r2SCAN gives a neutral C vacancy (site 1 of 3) in NbTi5C6 [P-3m1] (48-atom cell) a mean outward relaxation of the nearest neighbours around the defect of 0.083 Å and a maximum host-atom displacement of 0.086 Å.
r2SCAN+D3(BJ) gives P substituting for Se (site 3 of 4) in TaMo3Se8 [Pmm2] (1 in 16) (remark: doubtful: the cells may differ in a second way, such as a distortion that only some of them made, so their differences needn't come from the stated change) a substitution energy of 1.31 eV.
HSE06 predicts that the point defect Cu_Si in tetragonal SiS2 (1 out of 8) has a theoretical largest energy gap near the Fermi level of 3.100 eV, a theoretical E_LUMO − E_HOMO of 0.000 eV, a total magnetic moment per cell of 1 μ_B and a largest on-site spin moment of 0.124 μ_B.
r2SCAN gives the point defect C_N in Ca3N [P6_3/mcm] (1 out of 6) a substitution energy of 3.18 eV.
r2SCAN+SOC predicts that the point defect V_Ni^{0} (site 3 of 3) in Ni7W [P-6m2] (calculated in a cell of 24 atoms) (remark: doubtful: the average over energy may be far from the value at the Fermi level itself, and can even change the other way) has a DOS within ~0.4 eV of EF of 1.244 states/eV per atom.
PBEsol gives the point defect Pd_Ir (site 4 of 4) in Ni2Ir8V [P-1] (1 out of 24) a DOS within ~0.4 eV of EF of 0.991 states/eV per atom.
MACE-MPA-0 (machine-learned potential) predicts that the point defect V_Pb^{0} in ZrPbK2Se4 [P2/m] (relative to the pure elements, supercell of 32 atoms) has a ΔEf of 1.95 eV.
r2SCAN predicts that IrSiTe(001) surface [P2_1/c] (d_slab = 11.6 Å) has an E_surf of 1.16 J/m^2.
PET-OMat-S (machine-learned potential) gives the point defect Ag_Ir in Zn3AuRhIrZr3 [P3] (1 out of 6) a substitution energy of 1.63 eV.
MACE-MPA-0 (machine-learned potential) gives a neutral Mn vacancy in NaCuMnSe2 [Cm] (30-atom cell, from the pure elements) a ΔEf of 0.35 eV.
r2SCAN gives the point defect Zn_Hg (site 1 of 3) in Hg3Cd5Se4Te4 [Pm] (1 out of 6) a unit cell dimension a of 7.332 Å, a lattice parameter b of 4.478 Å, a c of 15.45 Å, a mean dopant–neighbour distance over the 4 closest atoms of 2.559 Å and a relative change in mean atomic volume of -1.529 %.
HSEsol gives Pd2SrSi2(100) surface [I4/mmm] (d_slab = 6.4 Å) a theoretical electronic band gap of 0.00 eV.